Computed values

| Formula | Symmetry | System | Theory | Remark | Result |
|---|---|---|---|---|---|
| diamond cubic Si | Fd-3m | Cl on Si's site, charge 0, spin 1/2, about C1 symmetry, nucleus: Si with 4 Si at 2.35 to 2.36 Å, 6.82 Å from the atom with the most spin | DFT-HSE06 | may be spin-contaminated; rough, as it's sensitive to the k-mesh; the isotropic part lacks core polarization | ²⁹Si A-tensor principal component of least magnitude -40.8 MHz; median-magnitude eigenvalue of A(²⁹Si) -43.2 MHz; largest-magnitude principal component of A(²⁹Si) -51.0 MHz |
| single Ni adatom on uncoated GaAs(110) | - | - | r²SCAN+rVV10 | this method missed its lab check on barriers; the adatom is metastable, as it's lower once it enters or rearranges the surface; it may sink or react before it hops | lowest-barrier direction's hop activation energy 0.609 eV |
| In-Zn-O in the amorphous phase (In:Zn at. ratio 5:1) | - | O atom (bonded to 3 In and 1 Zn; 3.52 Å from the defect) at an O vacancy (charge +2; the missing O was bonded to 3 In and 1 Zn; nearest metals Zn at 2.1 Å, In at 2.4 Å, In at 2.5 Å, In at 2.6 Å and In at 3.1 Å) | DFT-r2SCAN | such values missed their lab check; a learned potential made the glass | C_Q(¹⁷O) 1.45 MHz; electric field gradient asymmetry parameter 0.63 |
| wz-AlN:Ca,Zr with 16.7% Ca and 16.7% Zr as percentages of all cation sites | - | (0001)-oriented film at -2% biaxial strain, single Al32Ca8Zr8N48 special quasirandom structure, lowest unconstrained polarization-switching path found for 48 formula units | DFT-PBEsol | not checked against measurements | activation barrier for ferroelectric switching 35.8 meV per formula unit |
| β-Ga2O3 | C2/m | Li on Ga's site, charge +1, spin 3/2, on the Ga site with 4 O at a mean 1.84 Å, about Cs symmetry, nucleus: Ga with 6 O at 1.93 to 2.06 Å, 2.03 Å from the atom with the most spin, mean of 2 alike | PBEsol on HSE06 geometries | the ground state is unsure; the isotropic part lacks core polarization | A_iso(⁶⁹Ga) -24.6 MHz; ⁶⁹Ga anisotropic hyperfine parameter b (A∥ = a + 2b) -0.24 MHz |
| Nb(CH3)3Cl2 on Si-terminated NbSi2(10-12) with 7.8 Cl atoms per nm² preadsorbed | - | simulation cell of 1.53 nm² in the surface plane | optB88-vdW//rev-vdW-DF2 | the same calculation in rev-vdW-DF2 missed its lab check on clean surfaces; the surface itself rearranges; an adsorbed state may be short-lived; the layer has a lower arrangement that the search missed | chemisorption or physisorption energy (negative if bound) -0.66 eV |
| adsorbed CHCCHCHC → adsorbed CCHCHCC + adsorbed H on η2-CuAl(001) with Al/Cu termination, lattice axes labelled so that b < c < a | - | - | optB88-vdW//rev-vdW-DF2 | not checked against measurements | ΔrE for separately adsorbed species 0.33 eV |
| CdTe | - | tellurium–cadmium divacancy, ground-state configuration in each charge state | DFT-HSE06 | not checked against measurements | lowest eigenvalue of the elastic dipole tensor in charge state 0 (positive for lattice expansion) -1.3 eV; median of the three elastic dipole tensor eigenvalues for the defect with charge 0 (positive when the crystal tends to expand) -0.1 eV; elastic dipole tensor, max. principal value (q = 0, > 0 for expansion) -0.1 eV |
| SiO2 on Si0.5Ge0.5(001) pseudomorphic to Si | - | Si dangling bond (backed by two Si and one Ge, a centre of the Pb family) near the interface, 0.9 Å into the Si0.5Ge0.5 from interface 1, total charge 0, reaction: Si-F + H2O → Si-OH + HF | r²SCAN + transition-state theory with a kT/h prefactor | one path at one site in one model; not checked against measurements | base-10 logarithm of the reverse rate constant (s⁻¹) including zero-point energy at 125 °C 1.9; base-10 logarithm of the reverse rate constant (s⁻¹) including zero-point energy at 400 °C 6.6 |
| amorphous Si2N2O | - | reaction Si-O + H2S → Si-SH + H-O of one molecule with one Si-O bond, mean over 3 typical bonds | rev-vdW-DF2 on r²SCAN+rVV10 geometries | barely checked against measurements; a learned potential made the glass; probably about 0.2 eV too low, to judge by coupled cluster on molecules; at some sites the attacked bond doesn't fully break; includes the molecule's move from another atom, where it may react more easily; at some sites a higher saddle may lie on the way | ETS − E(lowest state of the molecule beside the bond) 2.19 eV |
| fluorite CaF2 | - | complex formed by an interstitial H atom and an Y-for-Ca substitution, ground-state configuration in each charge state | DD-r²SCAN | not checked against measurements | Ω_rel at q = 0 2.8 Å³; biaxial strain coefficient of the defect formation energy ((001) plane, tensile positive), lowest value over all orientations, charge state 0 -38 meV/%; biaxial strain coefficient of the defect formation energy ((001) plane, tensile positive), highest value over all orientations, charge state 0 -17 meV/%; strain derivative of the defect formation energy for uniaxial stress along [110] (tensile strain positive), charge state 0, minimum over defect orientations -11 meV/%; rate of change of the formation energy with uniaxial-stress tensile strain along [110], q = 0, highest value over orientations -5 meV/% |
| cyclo[C(CH2)CHCHCHCH]* → cyclo[C(CH)CHCHCHCH]* + H* on Hf/N-terminated HfN(100) | - | - | rev-vdW-DF2 | not checked against measurements | ΔrE for separately adsorbed species 0.88 eV |
| Nb(CH3)3Cl2 + HI → Nb(CH3)2Cl2I + CH4 (gas-phase protonolysis) | - | - | PW6B95-D3(BJ)//ωB97X-D3(BJ) | the same calculation in ωB97M-V missed its lab check on transition metals' reaction enthalpies | ΔH_rxn at 298 K -148.7 kJ mol⁻¹ |
| NiSi2 | Fm-3m, No. 225 | Cr dissolved, Δμi ≤ 0 and vacancy E_f ≥ 0 as the only bounds on the rich limits, no limits from other compounds | optB86b-vdW on r²SCAN geometries | the same calculation in r2SCAN missed its lab check | activation energy for Ni-vacancy-mediated diffusion at equilibrium under Ni-rich conditions, referenced to the most stable site 6.27 eV; Q (V_Ni mechanism, equilibrium, Si-rich, from the most stable site) 4.57 eV |
| otherwise H-covered 2×1 surface of 3C-SiC(001) | - | reaction SiH2(g) → SiH2* (addition to dangling bonds; the Si atom bridges the two sites) at the two atoms of one dimer (bare Si and bare Si), 1.52 nm² slab cell | rev-vdW-DF2//r²SCAN+rVV10 | not checked against measurements; a structure isn't fully relaxed | reaction energy ΔE, separated reactants → product, at the most favorable site found -3.57 eV |
| Mo | Im-3m | Mn-N pair (Mn on Mo's site and interstitial N), 108-site supercell, 2.16 Å apart, sharing 4 host neighbours, N beside 5 Mo | RPBE on rescaled r²SCAN geometries | not checked against measurements; the functionals find different magnetic states; the interaction reaches far, so further shells and periodic images may matter | binding energy Eb (positive values indicate an attractive interaction) 0.142 eV |
| HI* on Ru(0001) at an EtCp precoverage of 1.9 nm⁻² | - | simulation cell of 1.59 nm² in the surface plane | rev-vdW-DF2 | - | net Bader charge of the adsorbate -0.05 e; change in work function due to adsorption -0.12 eV; largest harmonic frequency of the adsorbed species 1274 cm^-1 |
| gaseous RuI(CO)4 | - | name: tetracarbonyliodoruthenium | G0W0@ωB97X-D3(BJ)//ωB97X-D3(BJ) | not checked against measurements | electron binding energy of occupied level 13, numbered downward from the highest with degenerate levels taken together 16.9 eV; electron binding energy of occupied level 14, numbered downward from the highest with degenerate levels taken together 17.2 eV; electron binding energy of occupied level 15, numbered downward from the highest with degenerate levels taken together 19.6 eV; electron binding energy of occupied level 16, numbered downward from the highest with degenerate levels taken together 19.8 eV; electron binding energy of occupied level 17, numbered downward from the highest with degenerate levels taken together 20.3 eV; electron binding energy of occupied level 18, numbered downward from the highest with degenerate levels taken together 35.7 eV |
| aqueous cleavage of the Zn-O bond of Zn(OH)(H2O)2-OZn(OH)(H2O)2 (a cluster model of an oxide of In, Ga, Zn or Sn, such as IGZO or ITO) by HO2⁻ (keeping its O-O bond) | - | 3 additional explicit H₂O, etchant at 1 mol L⁻¹, path starting with binding of the new group at the metal center | ωB97M-V/SMD//B3LYP-D4 | this method missed its lab check; the metal has fewer neighbors than in many solids, so may react far more easily than its film; the metal may hold too few waters; ωB97M-V's barriers on metals are below measured ones; forms with a further bridge, which can be much lower, were left out | effective activation Gibbs energy at 25 °C (maximum rise above the lowest preceding minimum, reactants included) 28.4 kJ mol⁻¹; base-10 logarithm of the per-bond Eyring rate in s⁻¹ at 25 °C and an etchant concentration of 1 mol L⁻¹ 7.8 |
| zinc blende ZnS | - | interstitial Ni atom | DFT-HSE06 | a lower state may be missing; less sure for a partly filled d or f shell; the host's gap may be too narrow; this method missed its lab check | ε(+2/+1) − Ev 0.40 eV; Ec − ε(+2/+1) 2.98 eV; ε(+1/0) − Ev 2.27 eV; donor ionization energy (+1/0) 1.11 eV |
| hydroxylated α-cristobalite SiO2(101) (single silanols, 4.9 OH/nm²) | - | band of the rock of CH3 bonded to N (the 2nd highest in wavenumber of 3 such; 2 modes per cell) at the reacting site after the step O-Mo(NMe2)3* → O-MoH(NMe2)2* + MeN=CH2 (earlier: Mo(NMe2)4 binds at O-H and loses NMe2 as HNMe2), lateral cell size 1.6 nm² | DFT-PBEsol | such values missed their lab check in r2SCAN+rVV10; the product may have lower forms | intensity-weighted ⟨ν̃_harm⟩ 1083 cm^-1 |
| RhAl | Pm-3m, No. 221 | vacancy-mediated Ni diffusion, replacing aluminum, with an aluminum-site vacancy as its partner | optB86b-vdW on r²SCAN geometries | not checked against measurements | solute–vacancy binding enthalpy at 0 K (positive when the pair is bound) -0.17 eV |
| Ga-Zn-O in the amorphous phase (Ga:Zn at. ratio 2:1) | - | O atom (bonded to 2 Ga and 1 Zn; 2.86 Å from the defect) at interstitial H (charge +1; as a hydroxyl; nearest metals Zn at 2.4 Å, Ga at 2.4 Å, Ga at 2.6 Å, Zn at 2.6 Å and Ga at 2.8 Å) | HSE06 on r²SCAN geometries | such values missed their lab check; a learned potential made the glass; includes a lasting rearrangement of the glass | C_Q(¹⁷O) 5.68 MHz |
| In2O3 with an amorphous structure | - | In atom (bonded to 6 O; 3.66 Å from the defect) at interstitial H (charge -1; as H on metal; nearest metals In at 1.7 Å, In at 3.1 Å, In at 3.1 Å, In at 3.2 Å and In at 3.5 Å) | HSE06 on r²SCAN geometries | such values missed their lab check, which had only other elements; a learned potential made the glass; usually not the lowest form at this charge; includes a lasting rearrangement of the glass | C_Q(¹¹⁵In) 184 MHz |
| aqueous cleavage of the In-O bond of In(OH)2(H2O)-OSn(OH)3 (a cluster model of an oxide of In, Ga, Zn or Sn, such as IGZO or ITO) by oxalic acid | - | 3 additional explicit H₂O, etchant at 1 mol L⁻¹, path starting with binding of the new group at the metal center | ωB97M-V/SMD//B3LYP-D4 | this method missed its lab check; no saddle was found, so a constrained structure stands in for it; includes the metal's uptake of water; the metal may hold too few waters; forms with a further bridge, which can be much lower, were left out | Gibbs energy at 25 °C of the second transition state, where the indium–oxygen bond forms, referenced to infinitely separated reactants -92.6 kJ mol⁻¹ |
| MoN | Pnma | B migration by the interstitial mechanism, at rest B takes a site of N and pushes that atom out, at the highest saddle for diffusion in three dimensions, B next to 2 N | DFT-r2SCAN | rough, from a coarse k-mesh | relaxation volume 10.8 Å³ |
| amorphous-phase GeSe2 | - | one CO2 molecule, most favorable site in one cell, center to nearest glass atom 3.14 Å before insertion, shortest contact after insertion 3.28 Å for C–Se, no thermal motion | r²SCAN+rVV10 | a learned potential made the glass | highest harmonic eigenfrequency of the guest with the glass immobilised 2390 cm^-1; 2nd highest harmonic frequency of the guest (host atoms fixed) 1350 cm^-1; 3rd highest harmonic frequency of the guest (host atoms fixed) 630 cm^-1; 4th highest harmonic normal-mode frequency of the gas species with the glass network fixed 610 cm^-1; 5th highest harmonic normal-mode frequency of the gas species with the glass network fixed 100 cm^-1; 6th highest harmonic normal-mode frequency of the gas species with the glass network fixed 80 cm^-1 |
| transition state for diffusion of B into the Si-terminated MnP-type RhSi(011) surface | - | b < a < c, 1.3 × 10¹⁴ cm⁻² B, between the most stable sites down to 2.15 Å and from 2.15 to 4.3 Å below the surface | rev-vdW-DF2 | - | frequency ν of the softer of the two B vibrations perpendicular to the diffusion path, host held fixed 503 cm^-1; frequency ν of the stiffer of the two B vibrations perpendicular to the diffusion path, host held fixed 730 cm^-1 |
| A-La2O3 | - | Ni-for-La substitution, charge 0, spin 3/2, about C3v symmetry, nucleus: O with 1 Ni at 1.94 Å and 3 La at 2.35 Å, 1.94 Å from the atom with the most spin | PBEsol on HSE06 geometries | - | isotropic ¹⁷O HFCC -14.8 MHz; uniaxial hyperfine constant b of the oxygen-17 nucleus (A∥ = a + 2b) -9.18 MHz; eQV_zz/h at the ¹⁷O nucleus -4.70 MHz; site spin magnetisation (Voronoi-cell integration) 0.198 electrons |
| Si-N bond breaking by H2O (aqueous, Si3N4 cluster model Si(OH)3-NHSiH3) | - | neat H₂O, 6 added explicit H₂O, associative route other than the lowest-lying one located | r²SCAN-D4/SMD//B3LYP-D4 | this method missed its lab check; ωB97M-V's Si-N barriers are far below those from measured etch rates | effective activation Gibbs energy at 25 °C (maximum rise above the lowest preceding minimum, reactants included) 59.8 kJ mol⁻¹ |
| the reaction CH3CH2I* → CH3CHI* + H* on Rh(111) precovered with 2.5 Me-amd per nm² | - | 1.57 nm² cell, Me-amd: N,N'-dimethylacetamidinate | optB88-vdW//rev-vdW-DF2 | the same calculation in rev-vdW-DF2 missed its lab check on clean surfaces' barriers; the barrier may be too high, as the path starts above the reactants' lowest state; any barrier to entering the layer is left out | saddle-point energy with respect to the gaseous reactant 0.15 eV |
| TaN | P-62m | Al migration by the interstitial mechanism | RPBE on r²SCAN geometries | not checked against measurements; may not be converged with the cell's size; a lower path may be missing | solution energy at the highest saddle point, relative to bulk Al 9.61 eV |